Calculated properties

[harmonic transition-state theory on RPBE//rev-vdW-DF2] the reaction MoCl4* + AlH2* → AlH2Cl* + MoCl3* on Mo(110) (remark: only an estimate, as no saddle converged): base-10 logarithm of the per-site forward rate constant in s⁻¹ at 200 °C and unit coverages = 0.8, base-10 logarithm of the per-site forward rate constant in s⁻¹ at 300 °C and unit coverages = 2.7, base-10 logarithm of the per-site forward rate constant in s⁻¹ at 400 °C and unit coverages = 4.0, log10 of the reverse rate coefficient in s⁻¹ per surface site at 300 °C, for unit coverages of the reacting species = 2.4
[transition-state theory on rev-vdW-DF2//r²SCAN+rVV10] Si(100)-(2×1) with two Cl per dimer, one on each dimer atom, Ge2H6 adsorbed, supercell area 1.18 nm², p_gas = 10 Pa (remark: not checked against measurements): common logarithm of the fraction of sites occupied by the intact molecule at equilibrium at 250 °C, disregarding reactions = -9.9
[r²SCAN] monoclinic ZrO2 [P21/c], interstitial Au: Q_Bader(Au), q = +3 = 1.04 e, Q_Bader(Au), q = +1 = 0.33 e, Q_Bader(Au), q = -1 = -0.47 e
[HSE06 ΔSCF on r²SCAN+rVV10 geometries] bare a-InGaZnO4 surface, C atom (in C6H15InN; bonded to 2 H, N and C) of reacted (3-dimethylaminopropyl)dimethylindium (split into C6H15InN (on O) and CH3 (on In)), areal coverage of 0.86 per square nanometer (remark: its lab check passed, but had no case like this; one small patch, and a learned potential made the glass; other products may be lower): C 1s core ionization energy (relative to the vacuum level of the surface with no adsorbate, calibrated using one experimental peak) = 291.54 eV
[rev-vdW-DF2] α-cristobalite SiO2(101) with 4.9 single silanols per nm², band of the bend of OH bonded to Hf and Si (one mode per cell) at the reacting site before the step O-HfCl3* + N2H4 → O-HfCl2(NHNH2)* + HCl (earlier: HfCl4 binds at O-H and loses Cl as HCl), 1.6 nm² cell (remark: not checked against measurements): IR band intensity per simulation cell (electric field along the surface normal) = 110 km/mol
[r²SCAN+rVV10] adsorbate-free Ru(0001), C atom (in C8H24N4Ta; bonded to 3 H and N; one of 8 alike) of reacted Ta(NMe2)5 (split into C8H24N4Ta (on Ru) and C2H6N (on Ru)), areal coverage of 0.99 per square nanometer (remark: other products may be lower): shortest C–H bond length = 1.08 Å, longest C–H bond length = 1.10 Å, C-N bond distance = 1.47 Å, height above the topmost non-hydrogen atom of the adsorbate-free surface = 3.1 Å
[ωB97M-V//ωB97X-D3(BJ)] gas-phase dissociative electron attachment e⁻ + BCl3(NCMe) → BCl2(NCMe) + Cl⁻, NCMe: acetonitrile (remark: not checked against measurements): thermodynamic threshold energy at 0 K = 0.10 eV
[PBEsol on r²SCAN+rVV10 geometries] a free-standing (100) film of 6 cation layers cut from antipolar orthorhombic (Pbca) HfO2, indexed on a 10.0 × 5.2 × 5.0 Å cell, with 2 HCl taken up on each face per 26 Å² cell (remark: not checked against measurements; sensitive to the arrangement of H): vacuum-level difference ΔE_vac between the two sides (absolute value) = 0.00 eV
[LAK on r²SCAN geometries] amorphous In-Ga-O with In:Ga = 2:1, O atom (bonded to 3 In and 1 Ga at 2.00 to 2.44 Å), quenched sample no. 2, free of defects (remark: such values missed their lab check; a learned potential made the glass): ¹⁷O NMR quadrupolar coupling parameter C_Q = 2.98 MHz
[HISS] a Si vacancy near the interface of Si3N4 on Si(001), 5.5 Å into the Si from interface 2, at a site bonded to 4 Si, Fermi level at the VBM of Si, against Si (remark: one site in one model; not checked against measurements): formation energy, charge state 0 = 3.13 eV, formation energy, charge state -1 = 4.46 eV, formation energy, charge state -2 = 6.13 eV
[r²SCAN] amorphous phase of In-Ga-Zn-O with 4:1:1 cation stoichiometry, In atom (bonded to 6 O; 3.20 Å from the defect) at interstitial H (charge -1; as a hydroxyl; nearest metals In at 2.5 Å, Zn at 2.6 Å, In at 2.7 Å, In at 2.7 Å and In at 3.0 Å) (remark: such values missed their lab check, which had only other elements; a learned potential made the glass; it may ionize in a larger cell; metals trap two of the electrons, and in HSE06 such forms are almost never as stable as charge +1): C_Q(¹¹⁵In) = 194 MHz, quadrupole asymmetry parameter η = 0.81
[optB88-vdW//rev-vdW-DF2] reaction Al(CH3)2Cl* → Al(CH3)2* + Cl* on Al-terminated θ-CuAl2(001) precovered with 2.2 acac per nm², 1.83 nm² cell, acac: acetylacetonate (remark: the same calculation in rev-vdW-DF2 missed its lab check on clean surfaces' barriers; the layer has a lower arrangement that the search missed; the saddle has no imaginary mode on a rigid slab; the surface itself rearranges; any barrier to entering the layer is left out): transition-state energy referenced to the vapor-phase reactant = -0.98 eV